r2SCAN run on triclinic Gd2Mo4O15 (gadolinium molybdenum oxide) (#2), neutral vacancy on the oxygen sublattice (V_{O}), 2i site at (0.11, 0.88, 0.17), O-rich conditions finished: unrelaxed defect formation energy = 4.46 eV, total moment difference (final − initial) = 0.0 μB
r2SCAN run on orthorhombic CuAsSe (#60), neutral vacancy on the selenium sublattice (V_{Se}), 8d (0.17, 0.48, 0.68), Se-rich chemical potentials finished: unrelaxed defect formation energy = 2.61 eV, total moment difference (final − initial) = 0.0 μB
r2SCAN run on orthorhombic Bi4O4Se3 (#38), neutral vacancy on the oxygen sublattice (V_{O}), Wyckoff position 2b (0.5, 0, 0.61), in the O-rich limit (remark: Another defect let the crystal relax to a form that is 5 meV per atom lower, so the crystal is unstable at 0 K, and these numbers are for the undistorted form) finished: unrelaxed defect formation energy = 3.54 eV, total moment difference (final − initial) = 0.0 μB
r2SCAN run on L12 Ni3Cu, neutral vacancy on the copper sublattice (V_{Cu}), Cu-rich regime finished: unrelaxed defect formation energy = 1.68 eV, total moment difference (final − initial) = 0.6 μB
r2SCAN+rVV10 run on monoclinic C17H15CdNO6 (#15), neutral vacancy on the oxygen sublattice (V_{O}), 8f site at (0.03, 0.35, 0.58), O-rich conditions finished: unrelaxed defect formation energy = 4.59 eV, total moment difference (final − initial) = 0.0 μB
r2SCAN run on GaAlAsP (R3m), neutral Al vacancy, Al-rich finished: unrelaxed defect formation energy = 4.87 eV, total moment difference (final − initial) = 2.8 μB
r2SCAN run on orthorhombic TiNiP (titanium nickel phosphide) (#62), neutral vacancy on the nickel sublattice (V_{Ni}), Ni-rich regime finished: unrelaxed defect formation energy = 1.27 eV, total moment difference (final − initial) = 0.0 μB
r2SCAN run on orthorhombic SrNiGe (strontium nickel germanide) (#62), neutral vacancy on the strontium sublattice (V_{Sr}), Sr-rich regime finished: unrelaxed defect formation energy = 3.03 eV, total moment difference (final − initial) = 0.0 μB
r2SCAN run on tetragonal titanium diantimonide (TiSb2) (#140), neutral vacancy on the antimony sublattice (V_{Sb}), Sb-rich regime finished: unrelaxed defect formation energy = 2.38 eV, total moment difference (final − initial) = 0.0 μB
r2SCAN run on orthorhombic BaCuV2O7 (barium copper vanadium oxide) (#62), neutral vacancy on the vanadium sublattice (v_{V}), Wyckoff position 4c at (0.39, 0.25, 0.86), V-rich limit finished: unrelaxed defect formation energy = 15.84 eV, total moment difference (final − initial) = -1 μB
r2SCAN run on TiAsTe (Immm), neutral Te vacancy, Te-rich finished: unrelaxed defect formation energy = 2.29 eV, total moment difference (final − initial) = 0.0 μB
r2SCAN run on orthorhombic silver metagermanate (Ag2GeO3) (#19), neutral vacancy on the oxygen sublattice (V_{O}), 4a position, fractional coordinates 0.15, 0.92, 0.96, oxygen-rich environment finished: unrelaxed defect formation energy = 3.03 eV, total moment difference (final − initial) = 0.0 μB
r2SCAN run on hexagonal Th-Ru compound Th7Ru3 (#186), neutral vacancy on the ruthenium sublattice (V_{Ru}), Ru-rich regime finished: unrelaxed defect formation energy = 2.32 eV, total moment difference (final − initial) = 0.0 μB
r2SCAN run on trigonal Co2AlSi2 (cobalt aluminum silicide) (#164), neutral vacancy on the silicon sublattice (V_{Si}), Si-rich regime (remark: ends as Co on Si's site beside a vacancy of Co) finished: unrelaxed defect formation energy = 3.56 eV
r2SCAN run on weberite-type La3TaO7, neutral vacancy on the oxygen sublattice (V_{O}), 16h position, fractional coordinates 0.12, 0.32, 0.53, under oxygen-rich conditions finished: unrelaxed defect formation energy = 6.90 eV, total moment difference (final − initial) = 0.0 μB
r2SCAN run on filled skutterudite SrRu4Sb12, neutral vacancy on the antimony sublattice (V_{Sb}), Sb-rich regime finished: unrelaxed defect formation energy = 2.90 eV, total moment difference (final − initial) = 0.0 μB